Simulation summary

| Compound | Symmetry | System | Functional | Theoretical energy band gap [eV] | measured |
|---|---|---|---|---|---|
| MoSeTe | R3m | - | HSE12 | 1.3 | - |
| tetragonal AlBAs2 | #115 | uniaxially strained by -1.6% along [001] | TPSSh | 1.2 | - |
| kesterite-type Cu2ZnSnSe4 | - | - | HSE06 | 0.9 | band gap = 1.0 eV (direct) |
| trigonal Mg2SiO4 | #164 | - | DSH | 8.8 | Mg2SiO4 (forsterite, olivine, Pnma): band gap = 8.8 eV (approximate) |
| AlB2-type CrB2 | - | - | LDA (VWN) | 0.0 | band gap = 0 eV (a metal, no gap) |
| tetragonal ordered Ba0.5Ca1.5Zn | #99 | using the BaSr3Zn2 cell parameters | HISS | 0.0 | - |
| Cu | - | shear strain of +5.4% between the [001] and [110] directions | HSEsol | 0.0 | unstrained Cu (Fm-3m): band gap = 0 eV (a metal, no gap) |
| hexagonal AgCuV2O4 | #187 | - | PBEsol | 0.0 | - |
| HfMoSn | I4mm | - | r²SCAN+SOC | 0.0 | - |
| tetragonal Fr2CdH4 | #139 | - | DD-r²SCANH | 3.2 | - |
| rhombohedral NaGeSb | #160 | - | r2SCAN | 0.2 | - |
| tetragonal Ba2InO3Br | #129 | ε_biax = -1% in the (001) plane | evGW@r²SCAN | 3.7 | - |